Computed values

PET-MAD-S 1.6 (machine-learned potential) predicts that a sheet of TiSSe has a mean 2D Young's modulus of 53.17 N/m. MACE-MPA-0 (machine-learned potential) predicts that a 2D slab of TaMoTe4 has a mean 2D Young's modulus of 62.29 N/m. DFT (PBEsol) predicts that a 2D slab of bismuth telluride (Bi2Te3) has a mean 2D Young's modulus of 25.79 N/m. DFT (PBEsol) predicts that a 2D slab of BiSbS3 has a mean 2D Young's modulus of 71.89 N/m. Stillinger-Weber (force field) predicts that a 2D slab of molybdenum ditelluride (MoTe2) has a mean 2D Young's modulus of 80.37 N/m. DFT (PBEsol) predicts that a sheet of AlN has a mean 2D Young's modulus of 111.5 N/m. DFT (PBEsol) predicts that a 2D slab of platinum diselenide (PtSe2) has a mean 2D Young's modulus of 68.66 N/m. PBE+D4 predicts that a 2D slab of ordered AlSe0.5S0.5 has a mean 2D Young's modulus of 79.21 N/m. DFT (PBE) gives a 2D slab of GeBi2Se2Te2 a mean 2D Young's modulus of 71.77 N/m. PET-OMAD-S (machine-learned potential) predicts that a 2D slab of ordered In0.5Ga0.5Te has a mean 2D Young's modulus of 45.05 N/m. PET-OMat-S+D3(BJ) (machine-learned potential) gives a 2D slab of ordered W0.5Mo0.5Se2 a mean 2D Young's modulus of 102.5 N/m. PET-OMAD-S (machine-learned potential) gives a 2D slab of ordered Bi2S0.5SeTe1.5 a mean 2D Young's modulus of 49.81 N/m. DFT (PBE) predicts that a sheet of BiSbSeTe2 has a mean 2D Young's modulus of 52.46 N/m. MACE-MPA-0+D3(BJ) (machine-learned potential) gives a 2D slab of ordered In0.5Ga0.5Se a mean 2D Young's modulus of 57.09 N/m. DFT (PBEsol) gives a sheet of HfS3 a mean 2D Young's modulus of 98.34 N/m. SevenNet-l3i5 (machine-learned potential) gives a sheet of TiS2 a mean 2D Young's modulus of 65.35 N/m.